When monoclinic SSe$_6$TeTi$_4$ [Pm] is calculated with rev-vdW-DF2, the formation energy per atom is -1.13 eV per atom.

When NbVMo2B4 [Amm2] is calculated with PBEsol, the formation energy per atom is -0.72 eV per atom.

We ran rev-vdW-DF2 on trigonal Br$_3$Cl$_3$HfTi [P-31m] (2 + 2 superlattice) (remark: doubtful) and found that its formation energy per atom is -1.72 eV per atom.

When tetragonal As$_4$GeSnZn$_2$ [I-4] (1 + 1 superlattice) is calculated with GW (G0W0@HSE06) (remark: doubtful: a label or description may not fit the structure that was computed), the calculated energy gap is 1.02 eV.

We ran PET-OMat-S (machine-learned potential) on monoclinic tantalum aluminum silicide TaAlSi [P2$_1$/m] (4 + 4 superlattice) and found that its formation energy per atom is -0.26 eV per atom.

When rhombohedral CdInSbSe [R3m] is calculated with PET-OMat-S (machine-learned potential), the V/N is 33.4 A^3/atom.

When orthorhombic intermetallic Zr$_4$RhAg [Cmmm] is calculated with mBEEF, the D(E) averaged from about 0.4 eV below to about 0.4 eV above E$_F$ is 0.623 states/eV per atom.

We ran r2SCAN+D3(BJ) on a 2D slab of NbSeTe (two layers, parallel, Se over a hollow) and found that its lattice parameter a is 3.574 Å, its average distance from each atom to its closest neighbor is 2.665 Å, its out-of-plane distance between the outermost atoms is 10.18 Å and its interlayer separation d (center to center) is 6.705 Å.

We ran optB88-vdW on AgLaPd2Al2 [P-3m1] (remark: doubtful: it includes the strain energy of another functional's geometry) and found that its formation energy per atom is -0.70 eV per atom.

We ran HSE06 on monoclinic intermetallic TiNi$_2$Pt$_2$ [P2/m] (1 + 1 superlattice) (remark: doubtful) and found that its formation energy per atom is -0.42 eV per atom.

When orthorhombic intermetallic Ni$_2$MnFe [Pmma] (2 + 2 superlattice) is calculated with PBEsol (remark: not the ground state), the magnetic moment per atom is 1.17 μB/atom.

When trigonal intermetallic SrCaAu$_2$Bi$_2$ [P3m1] (2 + 2 superlattice) is calculated with HSE06, the calculated energy gap is 0.00 eV.

When trigonal iridium silicide Ir$_3$Si$_2$ [P-3m1] is calculated with r2SCAN, the D(E) averaged from about 0.4 eV below to about 0.4 eV above E$_F$ is 0.201 states/eV per atom.

We ran r2SCAN on orthorhombic hafnium iridium silicide HfIrSi [Pnma] and found that its D(E) averaged from about 0.4 eV below to about 0.4 eV above E$_F$ is 0.481 states/eV per atom.

When CdTiGa2 [P4/mmm] is calculated with rev-vdW-DF2, the V/N is 16.8 A^3/atom.

We ran PBEsol on tetragonal ordered Mg$_{0.5}$Cd$_{0.5}$Se [I-42d] and found that its harmonic mean of the directional hole effective masses is 0.341 mₑ.

When monoclinic Gd$_2$KRbS$_2$Se$_2$ [Pm] (2 + 2 superlattice) is calculated with PBEsol, the bulk modulus B is 41 GPa.

When tetragonal intermetallic TiAu$_2$ [I4/mmm] is calculated with LDA, the D(E) averaged from about 0.4 eV below to about 0.4 eV above E$_F$ is 0.775 states/eV per atom and the maximum spin magnetic moment on a single atom is 0.000 μB.

When orthorhombic Al$_2$InPSb$_2$ [Imm2] is calculated with mTASK, the average electron effective mass is 0.22 mₑ.

When cubic intermetallic LuNbCo$_4$ [F-43m] is calculated with WC, the D(E) averaged from about 0.4 eV below to about 0.4 eV above E$_F$ is 1.264 states/eV per atom.

When tetragonal BaCu$_2$EuF$_2$Se$_2$ [P4mm] (1 + 1 superlattice) is calculated with PBEsol, the formation energy per atom is -2.03 eV per atom.

We ran PET-OMAD-S (machine-learned potential) on monoclinic intermetallic VAg$_2$ [C2/m] and found that its maximum zone-centre phonon frequency ω$_{max}$ of the modelled cell is 313.1 1/cm.

When orthorhombic CaCe$_3$S$_2$Se$_2$ [Cmmm] (1 + 1 superlattice) is calculated with PET-OMat-S (machine-learned potential), the θ$_D$ from the mean sound velocity is 288.1 K.

When HfTiS4 [P-6m2] (1 + 1 superlattice) is calculated with PBEsol+DMFT, the maximum long-time d-shell magnetic moment in the paramagnetic phase is 0.054 μB and the largest instantaneous d-shell magnetic moment is 1.438 μB.

We ran WC on tetragonal intermetallic FePtAuCu [I-4m2] (remark: doubtful: it includes the strain energy of another functional's geometry) and found that its formation energy per atom is -0.05 eV per atom.

We ran EAM (force field) on tetragonal intermetallic Pt$_2$Ni [I4/mmm] and found that its V/N is 13.4 A^3/atom.

We ran AM05 on trigonal AsBiRb$_2$Sn$_2$ [P3m1] and found that its onset energy of strong light absorption (abs. coeff. 10/μm) is 1.213 eV, its R(589 nm) is 40.51 %, its refractive index at 589 nm is 3.675, its optical constant k at λ = 589 nm is 1.689, its refractive index at 193 nm is 0.765 and its optical constant k at λ = 193 nm is 1.656.

When monoclinic Ba$_2$BrCINP [Cm] (1 + 1 superlattice) is calculated with DD-RSH-CAM, the 50th-percentile optical transition energy is 8.514 eV.

We ran PBEsol on Ca2AuN [Cmcm] and found that its formation energy per atom is -0.84 eV per atom.

We ran rSCAN on cubic intermetallic TaTi [Pm-3m] (1 + 1 superlattice) and found that its D(E) averaged from about 0.4 eV below to about 0.4 eV above E$_F$ is 1.744 states/eV per atom.

We ran PET-OMat-S (machine-learned potential) on tetragonal Ag$_2$SSeTl$_2$ [P4mm] (1 + 1 superlattice) and found that its V/N is 25.6 A^3/atom.

When Zr2Cu2SnSiP2 [P-4m2] is calculated with PET-MAD-S 1.6 (machine-learned potential), the V/N is 16.4 A^3/atom.